DFT results

AgCuC₈As₆ (Cm) by DFT-LDA -> computed band gap 0.00 eV
Pt₂PdFe₄Mn (Pmmm) by DFT (PBEsol) -> computed band gap 0.00 eV
ordered Mg₀.₅Zn₀.₅InSn (Ibam) by PET-OMat-S (machine-learned potential) (remark: without LO-TO splitting) -> highest zone-center phonon frequency 217 cm-1
Zn₂CdPbSe₄ (P3m1) by TASK -> computed smallest direct gap 2.501 eV
As₂Se₃, sheet, +1.2% biaxial strain in its plane by DFT (PBEsol) -> lowest optical phonon at the zone centre (negative if imaginary) 49.05 cm⁻¹
GaAgU (P6₃/mmc) by SevenNet-l3i5 (machine-learned potential) -> formation energy -0.04 eV/atom
Cu₂RhIrMo₄ (P4/mmm) by DFT (PBEsol) -> density of states within about 0.2 eV of the Fermi level 1.131 states/eV per atom, shear modulus (Hill average) 77.34 GPa, Young's modulus (Hill average) 211.6 GPa, elastic constant C11 308.9 GPa, elastic constant C12 285.6 GPa, elastic constant C13 205.5 GPa
MoNb₂TaS₈ (Pmm2), at 0.5 GPa by DFT-LDA -> computed band gap 0.00 eV
Au₂Sb₃ (P6₃/mmc) by DFT (PBEsol) (remark: without LO-TO splitting) -> highest zone-center phonon frequency 129 cm-1
Y₂N (P6₃mc) by OFR2 -> density of states within about 0.2 eV of the Fermi level 0.919 states/eV per atom
Al₄NiAgRu₂ (P4mm) by PET-OMat-S (machine-learned potential) -> volume 14.0 Å³/atom
Fe₃N₈ (R-3m), spins parallel by DFT-LDA -> computed band gap 0.00 eV